1. Ga2InBP4 (space group No. 160), tin replacing gallium (site 2 of 2), site fraction 1/8: PBEsol+D3 computed energy separation between the highest filled and lowest empty states 0.000 eV
2. Hg5Zn3Te8 (space group P1): r2SCAN+SOC computed energy separation between the highest filled and lowest empty states 0.021 eV
3. ordered Sn0.1875Ge0.8125 (space group No. 8), antimony replacing tin (site 1 of 3), site fraction 1/6: GGA-PBEsol computed energy separation between the highest filled and lowest empty states 0.000 eV
4. Al2Ga3BAs6 (space group No. 156), mercury replacing aluminum (site 1 of 2), site fraction 1/6: DFT-LDA computed energy separation between the highest filled and lowest empty states 0.000 eV